crystal & symmetry & case & functional & remark & result \\
\hline
dissociation of adsorbed HCHO into adsorbed HCO and H on the Al/Ni-terminated NiAl(110) surface & - & - & r2SCAN+rVV10//rev-vdW-DF2 & not checked against measurements & energy of reaction with all species adsorbed separately 0.12 eV \\
Si dangling bond (backed by two Si and one O) with added OH near the interface of HfO2 on Si(001) & - & d = 0.6 Å into Si, interface 2: lower Si(001)/HfO2 & DFT-r2SCAN & one site in one model; the site was built around H, so may be tight; a lower structure may be missing; not checked against measurements & passivation reaction energy (negative if exothermic) exchanging atoms with O2 molecules and H2 molecules (Fermi level at mid-gap of Si) -4.88 eV; defect passivation energy with H2O as the reactant and 1/2 H2 as the byproduct (Fermi energy at the center of the silicon bandgap, negative if exothermic) -2.40 eV \\
monoclinic (P21/c) ZrO2 with La on 12.5% of the cation sites and compensating vacancies on 3.12% of the O sites, with the dopants filling adjacent cation planes in turn, normal to the polar phase's a axis & - & no external stress, supercell composition Zr28La4O62 & r2SCAN+rVV10 & not checked against measurements & short lattice constant of the pseudocubic cell 5.213 Å; intermediate-length cell edge in the pseudocubic setting 5.226 Å; longest pseudocubic lattice parameter 5.370 Å \\
amorphous In-Ga mixed oxide with a molar In-to-Ga ratio of 2:1 & - & Ga atom (bonded to 4 O; 3.76 Å from the defect) at interstitial H (charge -1; as H on metal; nearest metals Ga at 1.8 Å, In at 1.8 Å, In at 2.9 Å, Ga at 3.0 Å and Ga at 3.3 Å) & DFT-r2SCAN & not checked against measurements; a learned potential made the glass; usually not the lowest form at this charge; without the cell's charged background, about 0.2 eV higher per unit of positive charge; with the core hole its sign may differ & ΔE_B(Ga 1s, initial state) with respect to the pristine-film Ga average -0.05 eV; initial-state ΔBE(Ga 1s) vs. the same atom without the defect -0.01 eV \\
amorphous indium gallium zinc oxide with an atomic ratio of In:Ga:Zn = 5:1:3 & - & O atom (bonded to 2 In, 1 Ga and 1 Zn at 1.89 to 2.27 Å), pristine, quenched model 3 & HSE06 on r2SCAN geometries & such values missed their lab check; a learned potential made the glass & C_Q(¹⁷O) 2.10 MHz \\
bare CoSi2(111), ending in a Si-Co-Si trilayer & - & C atom (in C6H16NSi; bonded to H, N and 2 C; one of 2 alike) of reacted SiH3(NiPr2) (split into C6H16NSi (on Co and Si) and H (on Co and Si)), coverage 0.91 per nm² & r2SCAN on r2SCAN+rVV10 geometries & other products may be lower & net Bader charge of the carbon atom in the ground state 0.30 e; final-state partial charge on C from Bader analysis, including the charge of the core hole -0.74 e; screening electrons gained by the adsorbate with the core hole (Bader count, which overstates charge transfer) 0.45 \\
splitting of the silicon–chlorine bond of SiH(SiH3)2–Cl (a cluster mimicking silicon etched with a halogen) by HF2⁻ in water & - & 3 additional explicit H₂O, etchant at 1 mol L⁻¹, associative reaction path & ωB97M-V/SMD//B3LYP-D4 & this method missed its lab check; no saddle was found, so a constrained structure stands in for it & electronic energy of the first saddle point (Si–F bond making with H transfer) relative to the separated-reactant asymptote -25.9 kJ mol⁻¹; relative electronic energy of TS2 (Si-Cl scission, separated reactants as zero) -29.1 kJ mol⁻¹ \\
gaseous Mg(NH2)(NEt2)⁻ & - & doublet, anion of: amido(diethylamido)magnesium & ωB97X-D3(BJ) & - & smallest magnesium–nitrogen internuclear separation (central atom to ligand) 1.959 Å; longest Mg–N distance from the central atom to a ligand 1.987 Å; N–Mg–N angle 127 deg \\
clean (100) surface of TiN & - & reaction Ru(tmm)(CO)3 → Ru(tmm)(CO)2* + CO* (Ru(tmm)(CO)3 = tricarbonyl(trimethylenemethane)ruthenium) at a full inhibitor layer of benzenethiol (bound by PhSH → C6H5S* + ½ H2; 2.8 per nm²), 1.78 nm² periodic slab, gas held at 10 Pa & transition-state theory on r2SCAN+rVV10 & not checked against measurements; a higher saddle may lie on the way; from a constrained structure, not a true saddle; its electronic state is in doubt; other bonds change too; the product can fall back, so it assumes a further step that takes 1 s; with estimated vibrations & log10 of the net turnover frequency in s⁻¹ at 150 °C, neglecting competing reactions -15.1; log10 of the net turnover frequency in s⁻¹ at 250 °C, neglecting competing reactions -14.8; log10 of the net turnover frequency in s⁻¹ at 350 °C, neglecting competing reactions -14.6 \\
an extra Ti atom in amorphous WN & - & relaxed from the largest voids, mean over sites & RPBE on r2SCAN geometries & the same calculation in r2SCAN missed its lab check; a learned potential made the glass; single hops understate the barrier to diffusion & lowest single-hop migration barrier 1.35 eV; dissolution energy at the saddle point of the lowest-barrier hop, relative to bulk Ti -0.58 eV \\
anatase titania & - & Ge interstitial (Ge_i), minimum-energy geometry along the jump path & DFT-r2SCAN & not checked against measurements & minimum principal component of the elastic dipole tensor, charge state +4, Fermi level at the valence band maximum (positive for expansion) 17.2 eV; P_2 (principal elastic dipole components ordered P_1 ≤ P_2 ≤ P_3, positive = expansive), q = +4, E_F = E_VBM 22.9 eV; maximum eigenvalue of the elastic dipole tensor P_ij for q = +4 and E_F = E_VBM (positive = expansive) 26.3 eV \\
wurtzite GaN & P63mc & interstitial W, in the growth that favours it most, with chemical potentials relative to the elements of 0 eV for W & r2SCAN with HSE06 band edges & a lower state may be missing; an unsure finite-size correction; not checked against measurements & formation energy (charge +6, Fermi level at VBM) 2.95 eV; formation energy (charge +5, Fermi level at VBM) 2.22 eV; formation energy (charge +4, Fermi level at VBM) 2.52 eV; formation energy (charge +3, Fermi level at VBM) 3.74 eV \\